First-principles data

- HfZrTi2Pd4Cu4Ga4 [I-42m], at 7.5 GPa: OFR2 D(E) averaged from about 0.4 eV below to about 0.4 eV above EF 0.414 states/eV per atom
- Zr3Ge4 [Cmcm, no. 63], +1% (100) biaxial strain: GGA-PBEsol D(E) averaged from about 0.4 eV below to about 0.4 eV above EF 0.418 states/eV per atom, elastic strain energy 2.334 meV atom⁻¹, average in-plane stress (tensile positive) 2.029 GPa
- MnFeCo3Ni3 [Cccm, no. 66], +1% (001) biaxial strain: GGA-PBEsol D(E) averaged from about 0.4 eV below to about 0.4 eV above EF 1.247 states/eV per atom, spin polarisation of the electronic states near the Fermi level -5.85 %, maximum local spin moment 2.660 μB, elastic strain energy 1.383 meV atom⁻¹, average in-plane stress (tensile positive) 1.976 GPa
- dhcp Co [P6_3/mmc, no. 194], ferromagnetic: GGA-PBEsol D(E) averaged from about 0.4 eV below to about 0.4 eV above EF 1.031 states/eV per atom, spin polarisation of the electronic states near the Fermi level -54.42 %, maximum local spin moment 1.605 μB; vs experiment: Co (phase not stated): ordered moment = 1.71 μB (for Co, spin moment, 3d plus 4s, neutron diffraction)
- BaPdSi [P2_13, no. 198]: LDA D(E) averaged from about 0.4 eV below to about 0.4 eV above EF 0.341 states/eV per atom
- C12H8N2Te4 [P-1, no. 2]: optB88-vdW D(E) averaged from about 0.4 eV below to about 0.4 eV above EF 0.100 states/eV per atom
- VTi3S4Te4 [P3m1, no. 156]: HSE06 D(E) averaged from about 0.4 eV below to about 0.4 eV above EF 0.264 states/eV per atom, spin polarisation of the electronic states near the Fermi level 5.18 %, maximum local spin moment 1.879 μB
- Sc3As2Se [C2/m, no. 12], chemically ordered, C2/m: GGA-PBEsol D(E) averaged from about 0.4 eV below to about 0.4 eV above EF 0.332 states/eV per atom, ΔE relative to the Immm configuration 0.323 meV atom⁻¹